First-principles data

Task: estimate the r2SCAN+rVV10 result for an unsupported 8-cation-layer (100) slab cleaved from ferroelectric o-ZrO<sub>2</sub> (Pca21) (uncapped clean surfaces, c-axis polar) (remark: not checked against measurements).
Answer: projection of the mid-slab polar displacement onto its bulk direction, normalized by the bulk magnitude 87 %, magnitude of the in-plane cation–anion polar displacement at the film center 0.252 Å and out-of-plane polar displacement of cations relative to anions at the film centre (magnitude) 0.000 Å